{"formula": "alpha-Al2O3", "case": "substitutional carbon impurity at the oxygen site next to a substitutional yttrium impurity at the aluminum site, charge +3, spin 1/2, about C1 symmetry, nucleus: Al with 5 O at 1.83 to 1.99 Å and 1 C at 2.19 Å, 2.19 Å from the atom with the most spin", "xc": "DD-PBE0 on HSE06 geometries", "quadrupole coupling eQVzz/h of ²⁷Al [MHz]": 5.51, "net spin on the atom (in its Voronoi cell) [electrons]": 0.021}
{"formula": "wurtzite AlN", "sg": "P63mc", "case": "Mg on Al's site next to Zn on Al's site, charge 0, spin 1, about Cs symmetry, nucleus: Al with 4 N at 1.88 to 1.89 Å, 1.88 Å from the atom with the most spin, mean of 2 alike", "xc": "HSE06", "quadrupole coupling eQVzz/h of ²⁷Al [MHz]": 2.72, "field-gradient asymmetry η": 0.83, "net spin on the atom (in its Voronoi cell) [electrons]": -0.002, "net s spin on the atom (in its PAW sphere) [electrons]": -0.003, "net p spin on the atom (in its PAW sphere) [electrons]": -0.005, "net d spin on the atom (in its PAW sphere) [electrons]": 0.004}